## reaction chd* → cyclo[CH2CHCHCHCHCH]* + H* on Rh(111) precovered with 3.0 CH2CHCH2 per nm², 1.01 nm² cell, chd: 1,3-cyclohexadiene
harmonic transition-state theory on r²SCAN+rVV10//rev-vdW-DF2 results
remark: the same calculation in rev-vdW-DF2 missed its lab check on clean surfaces' barriers; the layer rearranges into a higher form than its reference, and a lower one may exist; the barrier may be too high, as the path starts above the reactants' lowest state; the slab's lower magnetic state isn't used; may be too fast, as any rise to the separated fragments isn't counted
log10 of the forward rate constant in s⁻¹ at 200 °C: 10.3
log10 of the forward rate constant in s⁻¹ at 300 °C: 10.8
log10 of the forward rate constant in s⁻¹ at 400 °C: 11.2

## dissociation of adsorbed SiH(CH3)3 into adsorbed Si(CH3)3 and H on F-precovered Ru(0001) (11.8 F atoms per nm²), surface cell area 1.02 nm²
harmonic transition-state theory on RPBE//rev-vdW-DF2 results
remark: the barrier may be too high, as the path starts above the reactants' lowest state; may be too fast, as any rise to the separated fragments isn't counted; the reactant is unbound in this method, so this means little
log10 of the forward rate constant in s⁻¹ at 200 °C: -4.6
log10 of the forward rate constant in s⁻¹ at 300 °C: -1.5
log10 of the forward rate constant in s⁻¹ at 400 °C: 0.6

## reaction MoH2(EtCp)2* → MoH2(EtCp)* + (EtCp)* on Mo(110) precovered with 9.1 O per nm², surface cell area 1.75 nm²
harmonic transition-state theory on optB88-vdW//rev-vdW-DF2 results
remark: the same calculation in rev-vdW-DF2 missed its lab check on clean surfaces' barriers; an adsorbate's ring lies on the surface, and has nearly left its metal; may be too fast, as any rise to the separated fragments isn't counted
log10 of the forward rate constant in s⁻¹ at 200 °C: 10.0
log10 of the forward rate constant in s⁻¹ at 300 °C: 10.4
log10 of the forward rate constant in s⁻¹ at 400 °C: 10.7

## reaction Ir(Me-amd)(CO)2* → Ir(CH3NC(CH3)NCH2)(CO)2* + H* on Ir(111) precovered with 7.4 Si per nm², 1.61 nm² cell, Me-amd: N,N'-dimethylacetamidinate
harmonic transition-state theory on RPBE//rev-vdW-DF2 results
remark: the surface itself rearranges; may be too fast, as any rise to the separated fragments isn't counted
log10 of the forward rate constant in s⁻¹ at 200 °C: 1.9
log10 of the forward rate constant in s⁻¹ at 300 °C: 3.9
log10 of the forward rate constant in s⁻¹ at 400 °C: 5.2
reactive sticking coefficient at 300 °C (log10): -4.6